Simulation summary

According to MACE-MPA-0 (machine-learned potential), the Cu-Au-Li compound CuAu₃Li₁₆ [I4/m] has an E_f of -0.2 eV atom⁻¹.
At the r²SCAN+rVV10 level, a Te atom occupying a Cu lattice site (Te_Cu) in delafossite CuScO₂ [R-3m] (1 of 7 replaced) shows a total magnetic moment per cell of 1 μB and a largest single-site spin moment (m_max) of 0.121 μB.
According to r²SCAN+rVV10, the (10-11) surface of Ni-Sn compound Ni₃Sn₂ [R-3m] (4.4 Å thick) has a near-Fermi-level density of states (DOS, window half-width ≈ 0.2 eV) of 1.039 states/eV per atom.
At the WC level, the Mg-Ga compound Mg₂Ga [P6₃/mmc] shows a near-Fermi-level density of states (DOS, window half-width ≈ 0.4 eV) of 0.404 states/eV per atom.